Calculated properties

Task: estimate the DFT-HSE06 result for aluminum monoxycarbide (space group R$\bar{3}$m) (+2% equibiaxial strain in (11$\bar{2}$0)).
Answer: computed band gap 1.47 eV

Q: What does AM05 give for Mg$_2$CdHgSe$_4$ (space group I$\bar{4}$)?
A: The formation energy per atom is -0.82 eV/atom.

Q: What does DFT (LDA) give for Ga5As4P (space group Imm2)?
A: The directional harmonic mean hole mass ⟨1/m$_h$*⟩⁻¹ is 0.088 m₀.

Task: estimate the DFT-PBEsol result for VRuAgZn (space group F$\bar{4}$3m).
Answer: DOS within ~0.2 eV of E$_F$ 0.998 states/eV per atom, avg. Fermi velocity v$_F$ 2.796 10⁵ m/s, spin polarization ratio near the Fermi energy 27.28 % and highest spin moment of any atom 0.962 μB

Task: estimate the DFT-PBEsol result for Si$_2$CGe (space group Pmm2) (uniaxial strain ∥ [010]: -0.75%).
Answer: atomic volume 15.3 Å3/atom

Task: estimate the GFN1-xTB (tight binding) result for GeSi3 (space group P3m1) (+2.4% biaxial strain in the (0001) plane, other dimensions held).
Answer: energy difference ΔE with respect to the unstrained lattice 14.49 meV atom⁻¹ and mean biaxial stress (tension positive) 3.977 GPa

Task: estimate the PBEsol+D3 result for K2HOCl (space group P21/m) (remark: without LO-TO splitting).
Answer: highest optical phonon frequency at Γ 3552 1/cm

Task: estimate the vdW-DF-cx result for La$_2$Te$_2$S (space group R$\bar{3}$m) (remark: doubtful: it includes the strain energy of another functional's geometry).
Answer: formation energy per atom -1.63 eV/atom

Q: What does PET-OMat-S (machine-learned potential) give for ScRuCo$_2$C (space group P4/mmm) (+1% equibiaxial strain in (001)) (remark: without LO-TO splitting)?
A: The highest optical phonon frequency at Γ is 565 1/cm.

Q: What does DFT (LDA) give for Nb$_2$Pd (space group I4/mcm) (in the Nb$_2$Ni lattice)?
A: The DOS within ~0.2 eV of E$_F$ is 1.031 states/eV per atom.

Q: What does evGW0@r2SCAN give for MgCuInS$_3$ (space group Cm)?
A: The computed band gap is 1.36 eV.

Q: What does vdW-DF-C09 give for Cu$_3$NbSe$_3$Te (space group R3m)?
A: The directional harmonic mean hole mass ⟨1/m$_h$*⟩⁻¹ is 0.523 m₀.